Simulation summary

InCu3O2 (Cmce, no. 64) by DFT-HSE06 → computed band-gap energy 0.00 eV
scandium aluminate perovskite (Pnma, no. 62), point defect Ta_Al, substituted fraction x = 1/8 by optB88-vdW (remark: doubtful: differences from other cells or methods may come from unequal k-meshes, smearings or other settings) → maximum atom-resolved spin moment 0.902 Bohr magnetons
InGeI3 (Cmcm, no. 63), (110)-oriented surface, film thickness 12.4 Å by DFT (LDA) (remark: doubtful: it includes the strain energy of another functional's geometry) → surface energy γ 0.23 J m⁻²
ζ′-Au5Sn, point defect Nb_Au (next to 10 Au and 2 Sn), substituted fraction x = 1/20 by BEEF-vdW → electronic density of states near the Fermi level (within about 0.4 eV) 0.382 states/eV per atom
VRh2Pt (Ama2, no. 40), (100)-oriented surface, film thickness 8.6 Å by HISS → computed band-gap energy 0.00 eV
Ca2SCl2 (R-3m, no. 166), point defect Se_S, substituted fraction x = 1/7 by SevenNet-0 (machine-learned potential) (remark: doubtful: it includes the strain energy of another functional's geometry) → substitution energy E_sub 0.30 eV
ScCu2Al3 (P6/mmm, no. 191), point defect Sc_Cu⁰, 36-atom cell, μi = μi(pure element) by DFT-PBEsol → formation energy 1.81 eV
YSi2TaO8 (I-4m2, no. 119) by DFT-PBEsol → cell volume per atom 11.0 A^3/atom
Y2Pd6B (R-3m, no. 166) by DFT-HSE06 (remark: doubtful: it includes the strain energy of another functional's geometry) → ΔEf -1.01 eV atom⁻¹
SrMo6S8 (R-3) by DFT-HSE06 → electronic density of states near the Fermi level (within about 0.4 eV) 0.372 states/eV per atom
MoVSe2Te2 (P3m1), Cr substituting for V, 1 in 4 by PET-OMat-S (machine-learned potential) (remark: doubtful: it includes the strain energy of another functional's geometry) → substitution energy E_sub 0.57 eV
HfSnO4, thin film exposing the (001) face, film thickness ~10 Å, plane indexed on the ordered lattice, S replacing the outermost O atoms by rev-vdW-DF2 → computed band-gap energy 1.03 eV
Ta10W (C2/m, no. 12), (001)-oriented surface, film thickness 12.3 Å by DFT-PBEsol → electronic density of states near the Fermi level (within about 0.2 eV) 1.244 states/eV per atom
ZrSiP2 (Pm, no. 6), point defect Sn_Si, doped with 25% tin by DFT-PBEsol → electronic density of states near the Fermi level (within about 0.4 eV) 0.091 states/eV per atom
CrIrGa2 (Fm-3m, no. 225) by SCAN+rVV10 → electronic density of states near the Fermi level (within about 0.4 eV) 0.374 states/eV per atom, electron spin polarization in an energy window around EF 51.10 %, maximum atom-resolved spin moment 3.365 Bohr magnetons
AgZnPS2O2 (C2, no. 5) by DFT-PBEsol → mean nearest-neighbour distance of O 1.548 Å, mean nearest-neighbour distance of S 2.057 Å
YGaF6 (Fm-3m, no. 225), (001)-oriented surface, film thickness 16.2 Å by DFT-HSE06 → computed smallest valence-to-conduction band gap at the same k-point 7.322 eV
La2Pd5Ge2 (P4/mmm, no. 123), point defect Pd_La⁰ (12-fold site), supercell of 36 atoms by DFT-HSE06 → electronic density of states near the Fermi level (within about 0.4 eV) 0.421 states/eV per atom
Ga7As4Sb3 (Cm, no. 8), point defect Va_Ga⁰ (site 3 of 7), 28-atom cell, μi = μi(pure element) by PET-OMat-S (machine-learned potential) → formation energy 2.46 eV
Pd2TeSe6 (P-31m), (11-20) surface, 6.7 Å film by DFT-HSE06 → computed band-gap energy 0.73 eV
HfTeH2 (R3m, no. 160) by MS0 → conduction-band effective mass 0.28 mₑ
Fr2AgTlI6 (Fm-3m, no. 225) by DFT-PBEsol → electronic density of states near the Fermi level (within about 0.4 eV) 0.460 states/eV per atom
RhZn7 (Fm-3m, no. 225), point defect Pt_Rh, substituted fraction x = 1/4 by DFT-PBEsol → electronic density of states near the Fermi level (within about 0.4 eV) 0.298 states/eV per atom
InB2P2As (P3m1, no. 156), (11-20)-oriented surface, film thickness 7.0 Å by r2SCAN+SOC → electron affinity (EA) 4.46 eV
Ti4NO (I4_1md, no. 109), (110)-oriented surface, film thickness 12.3 Å by HISS → computed band-gap energy 0.00 eV
B20 PdGa, (001)-oriented surface, film thickness 12.2 Å by r2SCAN+D3(BJ)-ATM (remark: doubtful: it includes the strain energy of another functional's geometry) → surface energy γ 1.40 J m⁻²
Ti4C3Ge (P63/mmc), Hf substituting for Ti (6-fold site), 12.5% Hf by DFT-PBEsol → electronic density of states near the Fermi level (within about 0.4 eV) 0.276 states/eV per atom
B2 TiCo, point defect Pt_Ti, substituted fraction x = 1/16 by DFT (LDA) (remark: doubtful: it includes the strain energy of another functional's geometry) → substitution energy E_sub -0.98 eV
MgGa2Al2 (I4/mmm), neutral Mg-on-Al antisite, 45-atom cell, from the pure elements by PET-OMat-S (machine-learned potential) → formation energy -0.14 eV
Ir3Si7 (Im-3m), neutral Si vacancy (next to 4 Ir), 40-atom cell by DFT-r2SCAN → computed energy gap between occupied and unoccupied states 0.000 eV, computed width of the largest electronic gap close to EF 0.211 eV
Pt2CuIn (I4/mmm), (100) surface, 4.0 Å film by DFT-PBEsol → surface energy γ 1.75 J m⁻²
La2Pd2Te (P4/mbm), (100) surface, 3.9 Å film by DFT-r2SCAN → electronic density of states near the Fermi level (within about 0.2 eV) 0.308 states/eV per atom